Calculated properties

PET-OMat-S (machine-learned potential) gives CoPtSi2Ge2 in R-3m a second-order elastic constant C$_{44}$ of 33.91 GPa.